First-principles data

Au on Mg's site in MgZn7Se8 [F-43m] (an ordered alloy, with the pure elements as reservoirs) was studied in r2SCAN with HSE06 band edges (remark: not checked against measurements), where its energy of defect formation with the Fermi level at the gap centre equals 3.70 eV and its stable charge state q at midgap E_F equals -1 e.
Within HSE06, substitutional Si on the O site in tetragonal perovskite barium titanium oxide (Wyckoff position 1b, coordinated by 2 Ti at an average distance of 2.05 Å, chemical potentials referenced to the elemental phases (Δμ_i = 0)) (remark: the perfect host is probably unstable at 0 K; a lower state may be missing; an unsure finite-size correction; not checked against measurements) is found to have an energy of defect formation with the Fermi level at the gap centre of 0.79 eV, a stable charge state q at midgap E_F of 6 e and a defect formation energy ΔH_D,q (q = +6, E_F = E_V) of -9.25 eV.
Within rev-vdW-DF2 with HSE06 band edges, substitutional Ag on the Zr site in ordered Hf0.5Zr0.5O2 [P21, #4] (ordered compound, μ_i set to the pure elements) (remark: not checked against measurements) is found to have an energy of defect formation with the Fermi level at the gap centre of 10.00 eV and a stable charge state q at midgap E_F of -2 e.
Within r2SCAN+rVV10 with HSE06 band edges, W in an interstitial position in BiSbTe3 [P2/m, #10] (ordered compound, μ_i set to the pure elements) (remark: an unsure finite-size correction; a lower state may be missing; not checked against measurements) is found to have an energy of defect formation with the Fermi level at the gap centre of 2.90 eV and a stable charge state q at midgap E_F of 2 e.
Within rev-vdW-DF2 with HSE06 band edges, substitutional Ga on the Zn site in ordered Mg0.5Zn0.5Se [P-4m2, #115] (ordered compound, μ_i set to the pure elements) (remark: not checked against measurements) is found to have an energy of defect formation with the Fermi level at the gap centre of 0.27 eV and a stable charge state q at midgap E_F of 1 e.
Substitutional Gd on the Mo site in 3R-molybdenum(IV) sulfide [R3m, #160] (chemical potentials referenced to the elemental phases) was studied in r2SCAN+rVV10 with HSE06 band edges (remark: the guest's 4f shell is frozen; not checked against measurements), where its energy of defect formation with the Fermi level at the gap centre equals 0.64 eV and its stable charge state q at midgap E_F equals -1 e.
Substitutional vanadium on the Zn site in zinc-blende ZnS [F-43m, #216] (chemical potentials referenced to the elemental phases) was studied in HSE06 (remark: a hybrid suits this metal reservoir poorly; not checked against measurements), where its energy of defect formation with the Fermi level at the gap centre equals -0.21 eV, its stable charge state q at midgap E_F equals 1 e, its defect formation energy ΔH_D,q (q = +1, E_F = E_V) equals -1.90 eV and its defect formation energy ΔH_D,q (q = 0, E_F = E_V) equals -0.11 eV.
Within HSE06, Cl in an interstitial position in ordered Mg0.75Cd0.25Te [P-43m, #215] (ordered compound, μ_i set to the pure elements) (remark: a lower state may be missing; not checked against measurements) is found to have an energy of defect formation with the Fermi level at the gap centre of -0.50 eV, a stable charge state q at midgap E_F of -1 e and a defect formation energy ΔH_D,q (q = -1, E_F = E_V) of 0.88 eV.